compound  system  theory  remark  ΔEB(O 1s, initial state) with respect to the pristine-film O average [eV]  initial-state oxygen 1s core-electron binding energy minus that of the same atom without the defect [eV]
amorphous InGaZnO4 of low density (5.53 g/cm³)  O atom (bonded to 1 In, 1 Ga and 2 Zn; 2.51 Å from the defect) at an O vacancy holding one H (charge +1; as H on metal; the missing O was bonded to 2 In, 1 Ga and 1 Zn; nearest metals Ga at 1.7 Å, Zn at 2.0 Å, In at 2.6 Å, In at 2.9 Å and Ga at 3.2 Å)  DFT-r2SCAN  not checked against measurements; a learned potential made the glass; without the cell's charged background, about 0.2 eV higher per unit of positive charge; with the core hole its sign may differ  0.35  0.28